Simulation summary

We ran HSE06 hybrid DFT on a freestanding sheet of ordered In0.5Ga0.5Te and found that its calculated minimum direct band gap is 2.014 eV.
We ran GW (G₀W₀@PBEsol) on rutile TiO2 (ε_biax = -1% in the (001) plane) and found that its calculated minimum direct band gap is 3.272 eV. As measured, unstrained TiO2 (rutile, P42/mnm) has a smallest direct gap of 3.2 eV.